YSc<sub>2</sub>Al (P4mm, #99), Sn atom occupying an Al lattice site, 1 in 8 | PET-OMat-S (machine-learned potential) | substitution energy: -0.44 eV
Pt<sub>2</sub>CuAl (P4/mmm, #123), Ta atom occupying an Al lattice site, 1 in 8 | r2SCAN | substitution energy: 0.91 eV
Si<sub>2</sub>CGe (Pmc2<sub>1</sub>, #26), Al atom occupying a Si lattice site (site 1 of 4), 1 in 16 | r2SCAN | substitution energy: -0.76 eV
Y<sub>4</sub>HfN<sub>5</sub> (I4/m, #87), B atom occupying a N lattice site (next to 2 Hf and 4 Y), 1 in 15 | r2SCAN | substitution energy: 3.99 eV
PtS (P4<sub>2</sub>/m, #84), Na atom occupying a Pt lattice site (site 1 of 3), 1 in 16 | HSE06 (remark: doubtful: it includes the strain energy of another functional's geometry) | substitution energy: 1.31 eV
wurtzite MgSe (P6<sub>3</sub>mc, #186), I atom occupying a Se lattice site, 1 in 36 | LDA (remark: doubtful: it includes the strain energy of another functional's geometry) | substitution energy: 1.79 eV
Cu<sub>4</sub>MnTe<sub>4</sub> (I-42m, #121), Fe atom occupying a Mn lattice site, 1 in 4 | r2SCAN | substitution energy: 0.85 eV
Ag4Cu3Al (P3m1), Ga substituting for Al, 1 in 4 | PBEsol | substitution energy: 0.08 eV
Ge<sub>2</sub>As<sub>2</sub>Te<sub>5</sub> (P-3m1, #164), In atom occupying a Te lattice site (next to 3 As), 1 in 20 | SCAN+rVV10 | substitution energy: 0.09 eV
FeVO<sub>4</sub> (Pnc2, #30), Ti atom occupying a Fe lattice site, 1 in 4 | r2SCAN (remark: not the ground state; doubtful) | substitution energy: -5.04 eV
Ti<sub>5</sub>Rh<sub>3</sub> (Im-3m, #229), Co atom occupying a Rh lattice site, 1 in 12 | HSE06 | substitution energy: 1.99 eV
CsMg2Cd2As3 (Pmmm), Zn substituting for Cd, 1 in 8 | PBEsol | substitution energy: -0.08 eV
ordered Cd<sub>0.5</sub>Zn<sub>0.5</sub>S<sub>0.75</sub>Te<sub>0.25</sub> (R3m, #160), Cl atom occupying a Te lattice site, 1 in 4 | PBEsol | substitution energy: -0.81 eV
Mg<sub>2</sub>GeO<sub>4</sub> (I4<sub>1</sub>/amd, #141), Ni atom occupying a Mg lattice site, 1 in 8 | PBEsol | substitution energy: 4.36 eV
MgBi<sub>4</sub>O<sub>8</sub> (P-1, #2), N atom occupying an O lattice site (next to 3 Bi), 1 in 16 | PBEsol+D3(BJ) (remark: doubtful: it includes the strain energy of another functional's geometry) | substitution energy: 4.03 eV
TaCr<sub>2</sub> (Fd-3m, #227), Ir atom occupying a Cr lattice site, 1 in 16 | r2SCAN | substitution energy: -0.92 eV
ordered AlP<sub>0.125</sub>As<sub>0.75</sub>Sb<sub>0.125</sub> (Pmm2, #25), Sn atom occupying a Sb lattice site, 1 in 4 | LDA (remark: doubtful: it includes the strain energy of another functional's geometry) | substitution energy: 1.57 eV
Mg<sub>2</sub>SnZnO<sub>4</sub> (Pm, #6), Al atom occupying a Sn lattice site, 1 in 4 | mBEEF (remark: doubtful: it includes the strain energy of another functional's geometry) | substitution energy: -3.78 eV
PdWP<sub>2</sub> (P6<sub>3</sub>/mmc, #194), C atom occupying a P lattice site, 1 in 16 | PET-MAD-S 1.6 (machine-learned potential) | substitution energy: 2.28 eV
o-MAX TiMo<sub>2</sub>AlC<sub>2</sub>, Re atom occupying a Mo lattice site, 1 in 16 | HSE06 | substitution energy: 0.36 eV
CsGeBiBr<sub>6</sub> (P312, #149), S atom occupying a Br lattice site, 1 in 18 | r2SCAN (remark: doubtful: it includes the strain energy of another functional's geometry) | substitution energy: 1.58 eV
W3MoGe2Si6 (C2/m), Ga substituting for Si (next to 3 Mo, 5 Si and 2 W), 1 in 18 | PET-OMat-S (machine-learned potential) | substitution energy: 0.56 eV
hexagonal InGaO<sub>3</sub> (P6<sub>3</sub>/mmc, #194), Al atom occupying an In lattice site, 1 in 8 | PBEsol | substitution energy: -2.88 eV
Ba3W2O9 (R-3c), Rb substituting for Ba, 1 in 6 | r2SCAN+D3(BJ)-ATM (remark: doubtful: it includes the strain energy of another functional's geometry) | substitution energy: 5.01 eV